DFT results

cleavage of the MoCl$_{4}$–Cl bond in gas-phase MoCl$_{5}$ | ωB97M-V//ωB97X-D3(BJ) (remark: not checked against measurements) | bond dissociation energy at 0 K 1.68 eV
Si(001)-(2×1):H with rebonded SB steps, reaction AsH3(g) + H* → AsH2* + H2(g) (exchange with a surface group; the two bonds swap partners) at a surface Si atom that is rebonded to a step, periodic surface cell, 4.73 nm² | transition-state theory on HSE06-D3(BJ)//r2SCAN+rVV10 (remark: not checked against measurements; a lower path may exist) | log10 of the rate of crossing the barrier in s⁻¹ (from the gas at 1 Torr, per free site, 400 °C) -10.6 | log10 of the rate of crossing the barrier in s⁻¹ (from the gas at 1 Torr, per free site, 600 °C) -7.4 | log10 of the rate of crossing the barrier in s⁻¹ (from the gas at 1 Torr, per free site, 800 °C) -5.3 | log10 of the rate of crossing the barrier in s⁻¹ (from the gas at 1 Torr, per free site, 1000 °C) -3.9 | log10 of the rate constant of crossing the barrier in s⁻¹ (from the adsorbed state, 400 °C) -3.9 | log10 of the rate constant of crossing the barrier in s⁻¹ (from the adsorbed state, 600 °C) -0.3
interstitial Na in a-SiCN:H with 39 at.% H, total cell charge 0, mean over cells of the lowest-energy site | HSE06 on r2SCAN geometries (remark: not checked against measurements; the glass is a bond-switching model; charge or spin leaves the guest in some cells; the glass settled further in some cells) | solution energy (against a free Na atom) -0.31 eV
additional molybdenum atom in the amorphous HfSiO$_{4}$ matrix, charge q = +2, average of all cells | r²SCAN (remark: not checked against measurements; a learned potential made the glass) | barrier to migrate 10 Å from its lowest site 2.49 eV
4H-SiC(0001) surface with one OH bonded to each topmost Si atom, Hf atom (in C8H25HfN4; bonded to 4 N, and to O of the surface) of reacted Hf(NMe2)4 (turned into C8H25HfN4 (with H from the slab, on O)), 1.02 nm⁻² coverage | r2SCAN ΔSCF on r2SCAN+rVV10 geometries (remark: its lab check passed, but had no case like this; an idealized termination; its calibration, in a metal, may not carry over; other products may be lower; less sure for a transition metal in a compound) | core-level Hf 4f7/2 binding energy (from the vacuum level of the adsorbate-free surface, calibrated to one measured line) 20.83 eV
stack of α-In2Se3-type In2S3 (fourfold side down), α-In2Se3-type In2S3 (fourfold side up) and α-In2Se3-type In2S3 (fourfold side up) (bottom to top) in AbBcA BaCcB CbAaC stacking, bottom-up stacking notation, uppercase anions | rev-vdW-DF2 (remark: not checked against measurements; rough, as the gap is nearly or fully closed) | interlayer binding energy (per interface) 16.52 meV/Å² | electrostatic potential step (vacuum above minus below) 1022.3 mV | out-of-plane 2D polarization (positive upward) 9.052 pC/m
Ruddlesden-Popper form of Sr$_{4}$Ti$_{3}$O$_{10}$, fully relaxed | PBEsol (remark: not checked against measurements) | energy relative to 3 perovskite SrTiO3 + 1 rock-salt SrO -248.2 meV per formula unit
ion-pair production in the gas phase (e + RhCl2Br → RhClBr⁺ + Cl⁻ + e) | CCSD(T)//ωB97X-D3(BJ) (remark: not checked against measurements; a ground state's spin is unsure) | thermochemical threshold energy at 0 K 8.45 eV
rhombohedral ZnInGaO$_{4}$ (R3m, No. 160), $\mathrm{Ti_{In}}$ defect, ordered cell, q = +1, no phonon-electron scattering, n$_{def}$ = 1e20 cm⁻³, isotropic average | r2SCAN + T-matrix and Boltzmann transport (remark: this method missed its lab check on dopants that give free carriers; the defect's scattering is probably a little low; the change in the bonds probably reaches beyond the atoms calculated; the real, disordered material conducts heat much less well) | lattice thermal conductivity at 300 K (with only the defect's force-constant change) 22.6 W/(m K)
ZrO$_{2}$ (polar orthorhombic Pca2₁) doped with Sb on 6.25% of the cation sublattice and charge-balanced by vacancies on 1.56% of O sites, stress-free cell, one SQS of composition Zr$_{30}$Sb$_{2}$O$_{63}$, uniform +P to -P reversal, polar ↔ spacer layers | r2SCAN+rVV10 | volume per cation site (at the transition state) 34.30 Å³ | calculated band gap (at the transition state) 2.59 eV
monoclinic HfO$_{2}$, $\mathrm{Cu_{Hf}}$ defect, charge -1, spin 1, about C1 symmetry, nucleus: Hf with 7 O at 2.03 to 2.26 Å, 3.79 Å from the atom with the most spin | HSE06 (remark: hardly checked against measurements for such a metal; the ground state is unsure; the isotropic part lacks core polarization) | principal ¹⁷⁷Hf hyperfine value (smallest in size) 12.1 MHz | principal ¹⁷⁷Hf hyperfine value (middle in size) 12.4 MHz | principal ¹⁷⁷Hf hyperfine value (largest in size) 16.3 MHz
HF* → F* + H* on F-precovered Ru(0001) (9.8 F atoms/nm²), cell cross-section 1.02 nm^2 | harmonic transition-state theory on rev-vdW-DF2 (remark: this method missed its lab check on clean surfaces' barriers; the barrier may be too high, as the path starts above the reactants' lowest state; the layer rearranges into a higher form than its reference, and a lower one may exist) | log10 of the backward rate constant in s⁻¹ (300 °C, per site at unit coverages) 3.3 | log10 of the reaction probability per collision from the gas (300 °C, if the layer doesn't block it) -9.5
amorphous In-Ga-Zn oxide (In:Ga:Zn = 1:2:1), O atom (bonded to 1 In, 1 Ga and 2 Zn at 1.91 to 2.27 Å), defect-free, quenched sample 3 | r2SCAN with semicore states (remark: such values missed their lab check; a learned potential made the glass) | quadrupole coupling C_Q of ¹⁷O 3.58 MHz
Ga-Sb bond oxidation in an aqueous medium with Br$_{2}$ as the oxidizing agent (GaSb represented by a GaCl$_{2}$(H$_{2}$O)-SbH$_{2}$ cluster), explicit solvation by 3 extra waters, 1 molar etchant, oxidation in more than one elementary step | B3LYP-D4/C-PCM (remark: this method missed its lab check; rough, as its top isn't a saddle; B3LYP-D4 and ωB97M-V disagree, so the saddle may be misplaced; the metal has fewer neighbors than in many solids, so may react far more easily than its film; the metal may hold too few waters; ωB97M-V's barriers on metals are below measured ones) | Gibbs energy rise at 25 °C (between the two points that set ωB97M-V's barrier) -15.6 kJ/mol
m-ZrO$_{2}$ (111) slab in vacuum (P21/c, 8 cation layers), uncovered surfaces | r2SCAN+rVV10 (remark: not checked against measurements) | mean cation Bader charge in cation layer 1 (counted from the surface, mean of both faces) 2.63 e | mean cation Bader charge in cation layer 2 (counted from the surface, mean of both faces) 2.67 e | mean cation Bader charge in cation layer 3 (counted from the surface, mean of both faces) 2.67 e | mean cation Bader charge in cation layer 4 (counted from the surface, mean of both faces) 2.67 e
trilayer with WS$_{2}$ outer layers and a MoS$_{2}$ middle layer, arranged AbA CaC AcA starting from the lowest layer, site letters run upward, cations lowercase and anions uppercase, layers constrained to equal in-plane lattice constants | rev-vdW-DF2 (remark: not checked against measurements) | valence band maximum relative to the vacuum above -5.495 eV | conduction band minimum relative to the vacuum above -4.399 eV
bare TiN (100) substrate, C atom (bonded to 3 H and Al, and to Ti of the surface) of intact adsorbed AlMe2Cl, 0.86 nm⁻² coverage | r2SCAN on r2SCAN+rVV10 geometries | Bader charge of C (ground state) -0.79 e | Bader charge of C (with the core hole, counting its charge) -1.42 e | adsorbate's gain of Bader electrons with the core hole (which overstates the charge transfer) 0.34
TiN(001)/m-ZrO$_{2}$(010)/TiN(001) stack with 5.5 extra O atoms per nm², N atom (bonded to 4 Ti at 1.98 to 2.18 Å; 2.2 Å from the defect's centre; in the electrode's outer plane) at a Ti vacancy (in the electrode's outer plane) in a stack | r2SCAN ΔSCF (remark: atoms' shifts narrowly missed their lab check; one small model of the interface; includes a wider rearrangement of the stack; atoms move off their sites) | core-level N 1s binding energy (from the Fermi level, calibrated to one measured line) 396.00 eV | core-level N 1s binding-energy shift (relative to the mean line inside the electrode without the defect) -1.18 eV
P at the Σ5 (310)[001] symmetric tilt grain boundary in fcc Rh, interstitial, 1.09 solute atoms per nm² | r²SCAN | shortest P-Rh distance 2.25 Å | Bader charge of the P solute 0.14 e | expansion normal to the boundary, relative to the clean one 0.09 Å
amorphous In-Ga-Zn oxide (In:Ga:Zn = 5:1:6), Ga atom (neighbours O at 1.80, 1.82 and 1.86 Å; nearest metal Zn at 2.91 Å; 1.6 Å from the defect) with the most spin in its sphere at an O vacancy (charge +1; the missing O was bonded to 1 In, 1 Ga and 2 Zn; nearest metals Ga at 1.6 Å, In at 2.1 Å, Zn at 2.2 Å, Zn at 2.9 Å and Zn at 2.9 Å) | LAK on r2SCAN geometries (remark: not checked against measurements; a learned potential made the glass; it may ionize in a larger cell; the isotropic part lacks core polarization; this form is never the stable one in HSE06) | isotropic ⁶⁹Ga hyperfine coupling 767 MHz | principal ⁶⁹Ga hyperfine value (smallest in size) 711 MHz | principal ⁶⁹Ga hyperfine value (middle in size) 712 MHz | principal ⁶⁹Ga hyperfine value (largest in size) 879 MHz
amorphous Al2O3 with 7.2 OH per nm², reaction Mo(MeCp)(CO)2(NO) → Mo(MeCp)(CO)(NO)* + CO (Mo(MeCp)(CO)2(NO) = dicarbonyl(methylcyclopentadienyl)(nitrosyl)molybdenum) at a full inhibitor layer of (dimethylamino)trimethylsilane (bound by SiMe3(NMe2) + H* → SiC3H9* + C2H7N; 2.7 per nm²), less one molecule per cell,, 1.11 nm² cell, gas at 10 Pa | transition-state theory on HSE06-D3(BJ)//r2SCAN+rVV10 (remark: not checked against measurements; from a constrained structure, not a true saddle; one patch of a glass that a learned potential made; the slab has a lower form; the true top may be higher; with estimated vibrations) | log10 of the net rate per site in s⁻¹, ignoring competing reactions (150 °C) -2.6 | log10 of the net rate per site in s⁻¹, ignoring competing reactions (250 °C) -2.7 | log10 of the net rate per site in s⁻¹, ignoring competing reactions (350 °C) -2.6
a 4-atom Ta cluster on monolayer WSe2, lowest form found, unreacted with the surface | PBEsol (remark: the same calculation in r2SCAN+rVV10 missed its lab check; rests on an intact structure that is metastable against reacting with the surface) | binding energy per atom against isolated adatoms (positive if bound) 3.17 eV | energy to detach one atom as an isolated adatom 4.63 eV | energy to split into adsorbed clusters of 2 and 2 atoms 6.46 eV
OH adlayer on the Al-terminated θ-CuAl$_{2}$(001) surface, cell cross-section 1.46 nm^2 | r2SCAN+rVV10//rev-vdW-DF2 (remark: not checked against measurements) | mean formation energy per adsorbate (0.7 per nm², against H2O(g) and H2(g)) -1.74 eV
LuZn12 (I4/mmm) | r²SCAN | lattice constant a 8.698 Å | lattice constant c 5.113 Å